Simulation summary

| compound | symmetry | system | functional | remark | result |
|---|---|---|---|---|---|
| HP-LaPdSn | - | geometry optimized at the r²SCAN level | PBEsol | - | v<sub>F</sub> (Fermi-surface average) 3.90 ×10⁵ m/s |
| oxygen vacancy near the a-Al<sub>2</sub>O<sub>3</sub>/a-In<sub>3</sub>GaZn<sub>2</sub>O<sub>8</sub> interface | - | 2.2 Å into the amorphous Al2O3 from interface 1, total charge +2, reaction: H in the O vacancy + H on a nearby anion → the vacancy + H2 | HISS + transition-state theory with a kT/h prefactor | one path at one site in one model; not checked against measurements | log10(k<sub>rev</sub>/s⁻¹) with zero-point energy correction at 125 °C 9.9; log10(k<sub>rev</sub>/s⁻¹) with zero-point energy correction at 400 °C 11.4 |
| reaction MoO<sub>2</sub>(C<sub>2</sub>H<sub>5</sub>)Cl* + H* → MoO<sub>2</sub>Cl* + C<sub>2</sub>H<sub>6</sub>* on the Mo(110) surface | - | - | RPBE//rev-vdW-DF2 | further bonds break past the saddle | barrier height from the separately adsorbed reactants 0.78 eV |
| Au | No. 225 | isolated [110] wire in vacuum, 1.04 nm in diameter,, 14 atoms/cell | RPBE on rescaled r2SCAN geometries | this method missed its lab check on elements' work functions | work function Φ 4.90 eV |
| the reaction Si(CH3)3(OH)* → Si(CH3)2(OH)* + CH3* on Ru(0001) | - | - | RPBE//rev-vdW-DF2 | - | intrinsic activation energy of the surface step, from the adsorbed reactant 1.25 eV; E<sub>a</sub>,app (from the gas-phase reactant) 1.34 eV |
| Si-terminated MnP-type NiSi(001) roughened by a half-monolayer strip of its own atoms between two straight steps | - | cut with its top layer 0.59 Å above the next (Ni) layer, steps about 15.3 Å apart, 103 Å² surface cell | PBEsol + Boltzmann transport | the same calculation in r2SCAN missed its lab check on pure metals; the bare face reconstructs in a wider cell | diffuse scattering fraction 1 - p (0 for specular scattering) 0.409; resistivity increase due to surface scattering times film thickness, per surface, for thick films, averaged over the direction of current flow 7.10 μΩ cm nm; excess resistivity–thickness product per surface in the thick-film limit, with current along the [010] step edges 7.73 μΩ cm nm; thick-film resistivity increase times thickness per surface for current along [100], perpendicular to the steps 6.49 μΩ cm nm |
| beta-Ga2O3 | C2/m | As on O's site, on the O site with 4 Ga neighbours at a mean 2.01 Å, net spin 0 μB at charge +5 and 1 μB at charge +4 | r2SCAN | it has rearranged away from the named sites; the same atoms are lower as another defect; one charge is never the lowest (negative U); an unsure charge correction; from an extrapolated curve; such barriers missed their lab check, and real ones can be far lower | electron capture barrier E<sub>b</sub> (classical, CCD, initial charge state q = +5) 0.00 eV; Marcus barrier for conduction-band electron capture by the +5 charge state 0.00 eV |
| fluorine-terminated m-ZrO<sub>2</sub>(-111) with a F surface density of 18.0 nm⁻² | - | reaction Zr* + F* + Si(CH3)3(OCH3)(g) → Zr(OCH3)* + SiF(CH3)3(g) at a top Zr atom (originally bonded to already come out onto the surface, 6.4 Å from its site, and has 6 F), on a reconstructed surface, cell area 1.33 nm² | HSE06-D3(BJ)//r2SCAN+rVV10 | not checked against measurements; includes a rearrangement of the surface; the surface has many rebuilt forms, and lower ones may exist; the surface is metastable, as it has a lower form | reaction energy of the ligand's uptake -0.21 eV |
| TaN | No. 187 | freestanding 1.78 nm thick membrane with (10-10) surface orientation, made, thickness: 14 atomic layers, faces: nonequivalent, top termination: Ta, T: 300 K, current direction: [0001], projection: atomic spheres | r2SCAN | - | G<sub>layer</sub>/G<sub>total</sub> (ballistic, layer 1 from the top, Ta) 47.1 %; G<sub>layer</sub>/G<sub>total</sub> (ballistic, layer 2 from the top, N) 3.7 %; G<sub>layer</sub>/G<sub>total</sub> (ballistic, layer 3 from the top, Ta) 6.0 %; G<sub>layer</sub>/G<sub>total</sub> (ballistic, layer 4 from the top, N) 0.8 %; G<sub>layer</sub>/G<sub>total</sub> (ballistic, layer 5 from the top, Ta) 5.2 %; G<sub>layer</sub>/G<sub>total</sub> (ballistic, layer 6 from the top, N) 0.6 % |
| zinc-blende Ge<sub>0.5</sub>Si<sub>0.5</sub> | - | substitutional Ni on the Ge site, Δμ<sub>i</sub> = 0 for all elements, relative to the elemental phases | HSE06 | a hybrid suits this metal reservoir poorly; not checked against measurements | formation energy (E<sub>F</sub> = E<sub>g</sub>/2) 1.66 eV; stable charge state q at midgap E<sub>F</sub> -1 e; defect formation energy of the 0 charge state for E<sub>F</sub> at the valence band edge 1.80 eV; defect formation energy of the -1 charge state for E<sub>F</sub> at the valence band edge 2.21 eV; defect formation energy of the -2 charge state for E<sub>F</sub> at the valence band edge 3.07 eV |
| wurtzite AlN with O on 6.25% of the anion sites and compensating vacancies on 2.08% of the cation sites | - | (0001) film at -3% biaxial strain, Al47N45O3 cell | r2SCAN | not checked against measurements | a lattice parameter 3.014 Å; unit-cell edge c 5.047 Å |
| two-atom system of uncharged Kr and Ag in free space | - | lowest state found, referenced to the free atoms | scalar-relativistic CCSD(T) | not checked against measurements; less sure, as one determinant describes the pair poorly | E<sub>int</sub> at R = 0.6 Å 1392.2 eV |
| a-Si<sub>2</sub>N<sub>2</sub>O with mixed termination (1.7 NH<sub>2</sub> + 3.4 OH + 3.4 NH per nm²) | - | reaction N-H* + PH2(tBu) → N-PH2* + isobutane (PH2(tBu) = (tert-butyl)phosphine), A = 1.18 nm², P = 10 Pa | transition-state theory on optB88-vdW//r2SCAN+rVV10 | r2SCAN+rVV10 missed its lab check on sticking probabilities; its edge-sharing tetrahedra may be unusually reactive; one patch of a glass that a learned potential made; the slab has a lower form; with estimated vibrations | log10 of the net rate per site in s⁻¹ at 150 °C, for this reaction in the absence of competing ones -30.0; log10 of the net rate per site in s⁻¹ at 250 °C, for this reaction in the absence of competing ones -24.4; log10 of the net rate per site in s⁻¹ at 350 °C, for this reaction in the absence of competing ones -20.5; log10 of the net rate per site in s⁻¹ at 450 °C, for this reaction in the absence of competing ones -17.7 |
| wurtzite Al<sub>0.75</sub>Sc<sub>0.25</sub>N alloyed with Ga at 33.3% of the cation sites | - | unstressed, one Al<sub>20</sub>Ga<sub>16</sub>Sc<sub>12</sub>N<sub>48</sub> SQS, uniform polarity inversion across the flat-layer hexagonal state | LDA | not checked against measurements | activation barrier for ferroelectric switching 169.0 meV per formula unit; energy offset of the reversed-polarization state from the starting state, without dopant migration 3.2 meV per formula unit |
| bare (100) face of TiN | - | RuO4 adsorbed on a full inhibitor layer of butylphosphonic acid (bound by BuPO3H2 → PC4H10O3* + ½ H2; 5.6 per nm²), 1.78 nm² of surface per supercell | rev-vdW-DF2//r2SCAN+rVV10 | not checked against measurements; its electronic state is in doubt; the adsorbed precursor is ionized, so this holds only at about one per cell | non-dissociative adsorption energy (negative if bound) -0.66 eV |
| amorphous In-Ga-Zn oxide (In:Ga:Zn = 1:2:1) | - | Zn atom (neighbours O at 1.91, 1.91 and 1.92 Å; nearest metal Zn at 3.08 Å; 2.05 Å from the defect) at an O vacancy (charge +1; the missing O was bonded to 2 In, 1 Ga and 1 Zn; nearest metals Zn at 2.1 Å, In at 2.2 Å, In at 2.3 Å, Ga at 2.5 Å and In at 3.3 Å) | r2SCAN | not checked against measurements; a learned potential made the glass; the isotropic part lacks core polarization; this form is never the stable one in HSE06 | A<sub>iso</sub>(⁶⁷Zn) 132 MHz; zinc-67 principal hyperfine parameter A of smallest magnitude 124 MHz; intermediate-magnitude principal value of the ⁶⁷Zn hyperfine tensor 126 MHz; principal ⁶⁷Zn hyperfine coupling constant of largest magnitude 146 MHz |
| clean Si(001)-2×1, strained by −1.5% in its plane | - | reaction Sn (second layer) + Si (top layer) → Sn (top layer) + Si (second layer) (direct exchange between the top two layers; the two bonded atoms swap places directly, with no adatom or vacancy to help), 2.29 nm² cell | rev-vdW-DF2//r2SCAN+rVV10 | not checked against measurements; a bare dimer is flat rather than buckled in some state; a spin crossing wasn't calculated; a structure isn't fully relaxed; its electronic state is in doubt | activation energy 0.67 eV; reverse activation energy from an intermediate 1.21 eV; overall barrier height, largest energy difference between any state and a later, higher one 0.88 eV |
| Al,Ce-codoped polar orthorhombic (Pca2_1) HfO<sub>2</sub> with Al on 6.25% and Ce on 3.12% of the cation sites and compensating vacancies on 1.56% of the O sites | - | fully relaxed, single Hf<sub>29</sub>Al<sub>2</sub>CeO<sub>63</sub> SQS | r2SCAN+rVV10 | - | volume per cation site 32.98 Å^3; mean polar off-site displacement of the anion sublattice from fluorite 0.249 Å |
| amorphous In-Ga-Zn oxide (In:Ga:Zn = 5:1:6) | - | H that isn't a hydroxyl's at interstitial H (charge 0; with a neutral H atom or a hole on O) | LAK on r2SCAN geometries | a learned potential made the glass; such forms are almost never the stable ones; most sites ionize in HSE06 | average isotropic ¹H hyperfine coupling constant over 10 sites 588 MHz; isotropic part of the hydrogen-1 hyperfine tensor (lowest of 10 sites) 293 MHz; maximum isotropic ¹H hyperfine coupling constant over 10 sites 899 MHz; standard deviation (1σ) of the ¹H isotropic hyperfine coupling constant over 10 sites 188 MHz |
| gas-phase electron-impact dissociative ionization e + Mg(SiH<sub>3</sub>)<sub>2</sub> → Mg(SiH<sub>3</sub>)⁺ + SiH<sub>3</sub> + 2e | - | - | ωB97M-V//ωB97X-D3(BJ) | not checked against measurements | thermochemical reaction threshold ΔE(0 K) 8.93 eV |
| gas-phase reaction Si(CH3)2(N(CH3)2)2 + cyclo[OSiH2OSiH2OSiH2] → Si(CH3)2(N(CH3)2)(OSiH2OSiH2OSiH2N(CH3)2) | - | second reactant: a molecular model of a siloxane ring of three Si; surface modeled: silica | PBE0-D3(BJ)//ωB97X-D3(BJ) | not checked against measurements | activation enthalpy at 298 K relative to the separated reactants on the singlet surface 46.8 kJ mol⁻¹ |
| wurtzite GaN alloyed with Sc at 25% of the cation sites | - | (0001)-oriented film at +3% biaxial strain, single Ga<sub>36</sub>Sc<sub>12</sub>N<sub>48</sub> special quasirandom structure | LDA | not checked against measurements | static dielectric constant perpendicular to c at fixed strain 11.49; ε<sub>∥</sub>(0) for E ∥ c at fixed strain 14.98 |
| AlCl3 adsorbed on a free sheet of graphene | - | coverage 0.77 per nm², intact | r2SCAN+rVV10 | not checked against measurements | binding energy relative to ½ Al<sub>2</sub>Cl<sub>6</sub> (negative = more stable than ½ Al<sub>2</sub>Cl<sub>6</sub>) 0.20 eV |
| amorphous InGaZnO4 of low density (5.53 g/cm³) | - | O atom (bonded to 3 In and 1 Zn; to 2 In and 1 Zn without the defect; 3.01 Å from the defect) at an O vacancy holding two H (charge 0; as two H on metals; the missing O was bonded to 1 In, 1 Ga and 1 Zn; nearest metals Zn at 2.6 Å, In at 2.6 Å, Ga at 2.7 Å, Zn at 2.9 Å and Zn at 3.2 Å) | r2SCAN | not checked against measurements; a learned potential made the glass; with the core hole its sign may differ | initial-state ΔBE(O 1s) vs. the O mean in the defect-free film -0.37 eV; O 1s BE shift (initial state only, same atom, defective minus pristine) 0.21 eV |